Calculated properties

Crystal, System, Method, Remark, Result
amorphous In-Zn oxide (In:Zn = 2:1), "In atom (with a share of the trapped electrons; neighbours O at 2.13, 2.18, 2.20 and 2.23 Å; nearest metal In at 2.85 Å; 1.86 Å from the defect) at an O vacancy holding one H (charge -1; as H on metal; the missing O was bonded to 3 In; nearest metals In at 1.9 Å, In at 2.0 Å, In at 2.7 Å, Zn at 3.0 Å and Zn at 3.1 Å)", DFT (r2SCAN), "such values missed their lab check, which had only other elements; a learned potential made the glass; it may ionize in a larger cell; metals trap two of the electrons, and in HSE06 such forms are almost never as stable as charge +1", ¹¹⁵In quadrupolar coupling constant C_Q -166 MHz; η (EFG) 0.11
amorphous indium gallium oxide with an atomic In:Ga ratio of 3:1, "In atom (bonded to 6 O; 2.57 Å from the defect) at interstitial H (charge -1; as a hydroxyl; nearest metals In at 2.4 Å, In at 2.6 Å, In at 2.8 Å, In at 2.8 Å and In at 3.5 Å)", DFT (r2SCAN), "such values missed their lab check, which had only other elements; a learned potential made the glass; it may ionize in a larger cell; metals trap two of the electrons, and in HSE06 such forms are almost never as stable as charge +1; includes a lasting rearrangement of the glass", ¹¹⁵In quadrupolar coupling constant C_Q 283 MHz; η (EFG) 0.08
"amorphous mixed oxide of indium, gallium and zinc in the atomic proportions 3:1:1", "In atom (bonded to 5 O; to 6 O without the defect; 2.63 Å from the defect) at an O vacancy holding one H (charge -1; as H on metal; the missing O was bonded to 4 In; nearest metals In at 2.1 Å, In at 2.1 Å, In at 2.5 Å, In at 2.6 Å and In at 2.8 Å)", DFT (r2SCAN), "such values missed their lab check, which had only other elements; a learned potential made the glass; it may ionize in a larger cell; metals trap two of the electrons, and in HSE06 such forms are almost never as stable as charge +1", ¹¹⁵In quadrupolar coupling constant C_Q 228 MHz; η (EFG) 0.58
amorphous indium zinc oxide with an atomic In:Zn ratio of 5:1, "In atom (with a share of the trapped electrons; neighbours O at 2.11, 2.17, 2.17 and 2.62 Å; nearest metal In at 2.78 Å; 3.29 Å from the defect) at interstitial H (charge -1; as a hydroxyl; nearest metals In at 2.7 Å, In at 2.7 Å, In at 2.9 Å, In at 3.3 Å and In at 3.3 Å)", HSE06 on r2SCAN geometries, "such values missed their lab check, which had only other elements; a learned potential made the glass; metals trap two of the electrons, and in HSE06 such forms are almost never as stable as charge +1; includes a lasting rearrangement of the glass", ¹¹⁵In quadrupolar coupling constant C_Q -386 MHz; η (EFG) 0.09
"amorphous mixed oxide of indium, gallium and zinc in the atomic proportions 3:2:1", "In atom (bonded to 6 O at 2.15 to 2.32 Å), pristine, quenched model 3", LAK on r2SCAN geometries, "such values missed their lab check, which had only other elements; a learned potential made the glass", ¹¹⁵In quadrupolar coupling constant C_Q 114 MHz